Q: What does transition-state theory on optB88-vdW//r²SCAN+rVV10 (no better than guessing on published processes) give for the initial uptake of AsH3 with no inhibitor on bare Si(100), with buckled dimers (p(2×2)) versus amorphous Si2N2O with 1.7 NH2, 3.4 OH and 3.4 NH per nm² (precursor gas at 10 Pa) (remark: r2SCAN+rVV10 missed its lab check on sticking probabilities; first steps on ideal surfaces, not a film's selectivity; one patch of a glass that a learned potential made; the slab has a lower form; this approach missed its lab check on selectivity)?
A: The log10 of the ratio of the uptake rate on bare Si to that on Si₂N₂O at 400 °C is 14.8.